Calculations on the reaction O-H* + Ir(acac)3 → O-Ir(acac)2* + Hacac (Ir(acac)3 = tris(acetylacetonato)iridium) at a full inhibitor layer of (dimethylamino)trimethylsilane (bound by SiMe3(NMe2) + H* → SiC3H9* + C2H7N; 2.8 per nm²), less one molecule per cell, on amorphous SiO₂ with 4.1 OH/nm² (1.45 nm² cell, gas at 10 Pa) with transition-state theory on HSE06-D3(BJ)//r2SCAN+rVV10 (remark: not checked against measurements; one patch of a glass that a learned potential made; the slab has a lower form; with estimated vibrations) yield an E_a for desorption of the gaseous product (Arrhenius, 250 °C) of 0.75 eV and a log10 of the rate coefficient for desorption of the gaseous product in s⁻¹ at 250 °C of 10.6.